Calculated properties

formula	space group	system	functional	remark	result
Al2PtCo3Ir2	Pmmm, no. 47	(001)-plane biaxial strain: +0.5%	PBEsol+DMFT	-	largest long-lived d-shell local moment in the paramagnetic state 0.754 Bohr magnetons; largest equal-time local magnetic moment of any d shell 1.610 Bohr magnetons; quasiparticle mass enhancement 1.820
NiPdFe3Mn3	Cmcm, no. 63	-	PBEsol+DMFT	-	largest long-lived d-shell local moment in the paramagnetic state 3.283 Bohr magnetons; largest equal-time local magnetic moment of any d shell 3.504 Bohr magnetons
LuCu7O12	Im-3	-	PBEsol+DMFT	-	largest long-lived d-shell local moment in the paramagnetic state 0.161 Bohr magnetons; largest equal-time local magnetic moment of any d shell 0.991 Bohr magnetons; quasiparticle mass enhancement 1.366
ZnCu2CdO4	Pmmm, no. 47	-	PBEsol+DMFT	-	largest long-lived d-shell local moment in the paramagnetic state 0.841 Bohr magnetons; largest equal-time local magnetic moment of any d shell 0.939 Bohr magnetons
TiTe3	P4/mmm, no. 123	(110)-plane biaxial strain: +2%	PBEsol+DMFT	-	largest long-lived d-shell local moment in the paramagnetic state 1.943 Bohr magnetons; largest equal-time local magnetic moment of any d shell 2.201 Bohr magnetons; quasiparticle mass enhancement 5.141
NiHf3O	Cmcm, no. 63	-	PBEsol+DMFT	-	largest long-lived d-shell local moment in the paramagnetic state 0.036 Bohr magnetons; largest equal-time local magnetic moment of any d shell 1.064 Bohr magnetons; quasiparticle mass enhancement 1.051
2H-CrCuO2	-	+1.5% biaxial strain in (0001), no Poisson relaxation	PBEsol+DMFT	-	largest long-lived d-shell local moment in the paramagnetic state 2.931 Bohr magnetons; largest equal-time local magnetic moment of any d shell 3.070 Bohr magnetons
PtCo6Ge4	P3m1, no. 156	-	PBEsol+DMFT	-	largest long-lived d-shell local moment in the paramagnetic state 0.903 Bohr magnetons; largest equal-time local magnetic moment of any d shell 1.622 Bohr magnetons; quasiparticle mass enhancement 1.803
1T-VSe2	P-3m1	-	PBEsol+DMFT	-	largest long-lived d-shell local moment in the paramagnetic state 0.659 Bohr magnetons; largest equal-time local magnetic moment of any d shell 1.946 Bohr magnetons; quasiparticle mass enhancement 1.644
FeOsSrSe6	P-31m, no. 162	-	PBEsol+DMFT	not the ground state; doubtful: the cells may differ in a second way, such as a distortion that only some of them made, so their differences needn't come from the stated change	largest long-lived d-shell local moment in the paramagnetic state 1.316 Bohr magnetons; largest equal-time local magnetic moment of any d shell 2.134 Bohr magnetons
Ga4Ni4Ru3FeMn4	P-43m, no. 215	-0.75% axial strain in the [111] direction	PBEsol+DMFT	-	largest long-lived d-shell local moment in the paramagnetic state 3.349 Bohr magnetons; largest equal-time local magnetic moment of any d shell 3.554 Bohr magnetons
Sr3Fe2O4I2	I4/mmm	-	PBEsol+DMFT	-	largest long-lived d-shell local moment in the paramagnetic state 3.824 Bohr magnetons; largest equal-time local magnetic moment of any d shell 3.860 Bohr magnetons
NiBaGe3	I4mm, no. 107	-	PBEsol+DMFT	-	largest long-lived d-shell local moment in the paramagnetic state 0.044 Bohr magnetons; largest equal-time local magnetic moment of any d shell 0.979 Bohr magnetons; quasiparticle mass enhancement 1.101
WMn3O6	R-3, no. 148	-0.5% axial strain in the [11-20] direction	PBEsol+DMFT	not the ground state	largest long-lived d-shell local moment in the paramagnetic state 4.825 Bohr magnetons; largest equal-time local magnetic moment of any d shell 4.843 Bohr magnetons
hcp Nb	P63/mmc	-	PBEsol+DMFT	-	largest long-lived d-shell local moment in the paramagnetic state 0.122 Bohr magnetons; largest equal-time local magnetic moment of any d shell 1.751 Bohr magnetons; quasiparticle mass enhancement 1.129
In2Au2AgNi	P3m1, no. 156	-	PBEsol+DMFT	-	largest long-lived d-shell local moment in the paramagnetic state 0.060 Bohr magnetons; largest equal-time local magnetic moment of any d shell 0.942 Bohr magnetons; quasiparticle mass enhancement 1.224
Hf8Co	I4/mmm	-	PBEsol+DMFT	-	largest long-lived d-shell local moment in the paramagnetic state 0.369 Bohr magnetons; largest equal-time local magnetic moment of any d shell 1.502 Bohr magnetons; quasiparticle mass enhancement 1.079
Bi2FeSrO6	R3, no. 146	+3% [0001] uniaxial strain, lateral dimensions fixed	PBEsol+DMFT	-	largest long-lived d-shell local moment in the paramagnetic state 4.712 Bohr magnetons; largest equal-time local magnetic moment of any d shell 4.741 Bohr magnetons
Nb2NiAs	P21/m	-	PBEsol+DMFT	-	largest long-lived d-shell local moment in the paramagnetic state 0.113 Bohr magnetons; largest equal-time local magnetic moment of any d shell 1.735 Bohr magnetons; quasiparticle mass enhancement 1.197
Cr2Ir	Fd-3m	-	PBEsol+DMFT	-	largest long-lived d-shell local moment in the paramagnetic state 0.117 Bohr magnetons; largest equal-time local magnetic moment of any d shell 1.901 Bohr magnetons; quasiparticle mass enhancement 1.177
Ga9Mn3Y	C2/m, no. 12	-	PBEsol+DMFT	-	largest long-lived d-shell local moment in the paramagnetic state 1.612 Bohr magnetons; largest equal-time local magnetic moment of any d shell 2.453 Bohr magnetons; quasiparticle mass enhancement 2.726
InCr5S8	C2/m	-	PBEsol+DMFT	-	largest long-lived d-shell local moment in the paramagnetic state 2.995 Bohr magnetons; largest equal-time local magnetic moment of any d shell 3.231 Bohr magnetons
AlAuTi	P63/mmc, no. 194	(10-10)-plane biaxial strain: +0.75%	PBEsol+DMFT	-	largest long-lived d-shell local moment in the paramagnetic state 0.456 Bohr magnetons; largest equal-time local magnetic moment of any d shell 1.712 Bohr magnetons; quasiparticle mass enhancement 1.363
Al4CuRu	C2/m, no. 12	-3% axial strain in the [100] direction	PBEsol+DMFT	-	largest long-lived d-shell local moment in the paramagnetic state 0.043 Bohr magnetons; largest equal-time local magnetic moment of any d shell 1.383 Bohr magnetons; quasiparticle mass enhancement 1.071